Computed values

Zr₂N₂Te (P3̄m1), point defect V_{N}[0], 30 atoms/cell by SCAN+rVV10 => DOS near EF (about ±0.4 eV) 0.191 states/eV per atom
Al₂C (P3̄m1), point defect Cd_{Al}, 1 out of 18 by HSE06 (remark: doubtful: it includes the strain energy of another functional's geometry) => energy of substitution 2.4 eV
GdCd₃ (P6₃/mmc) by PBEsol => V/N 23 Å3/atom
YHfNi₂Al₄ (0 1 0) surface (Amm2), 10.1-Å-thick slab by HISS (remark: doubtful: it includes the strain energy of another functional's geometry) => specific surface energy 2.0 J m⁻²
Sr6RhGa2 (P31m), In substituting for Ga, 1 in 6 by PBEsol => energy of substitution -0.2 eV
Fe₈Sn (1 0 0) surface (I4/mmm), 11.3-Å-thick slab by HSE06 (remark: doubtful: it includes the strain energy of another functional's geometry) => specific surface energy 0.5 J m⁻²
monoclinic RbBS3 (P2_1/c, monoclinic), potassium-on-rubidium substitution, 1-in-8 replacement by PBEsol (remark: doubtful: the cell isn't fully relaxed) => energy of substitution 0.1 eV
YAgAl (P-62m), (10-10) surface, 6.2 Å film by r2SCAN (remark: doubtful) => DOS near EF (about ±0.2 eV) 0.779 states/eV per atom